First-principles data

vdW-DF-cx run on Au2TeBr6 (R-3) finished: K_0 = 28 GPa
MACE-MPA-0 (machine-learned potential) run on RuGaO4 (P2_1/c) finished: K_0 = 175 GPa